crystal & case & method & remark & alloy formation energy referenced to the corresponding InTe and InS sheets [meV/atom] \\
\hline
In$_{2}$TeS & 2D slab & DFT-PBEsol & doubtful: it includes the strain energy of another functional's geometry & 17.84 \\